monoclinic CsTeSe3 [P2_1/c, monoclinic] by r2SCAN+rVV10 -> single-crystal elastic constant C44 15.0 GPa, single-crystal elastic constant C55 9.8 GPa, single-crystal elastic constant C66 7.2 GPa, single-crystal elastic constant C15 5.2 GPa, single-crystal elastic constant C25 0.0 GPa, single-crystal elastic constant C35 -0.6 GPa